Calculated properties

Compound  Symmetry  System  Method  Result
Al2 Co6 Mg3 Si1  Immm  at p = 3 GPa  DFT-r2SCAN  distance from Mg to its farthest first-shell neighbor 2.852 Å; volumetric change -1.769 %
Mg4 S10 Se1 Te1  P-1  -  DFT-r2SCAN  distance from Mg to its farthest first-shell neighbor 3.113 Å
Cd2 Mg1 O4 Sn1  Imm2  -  DFT-r2SCAN  distance from Mg to its farthest first-shell neighbor 2.006 Å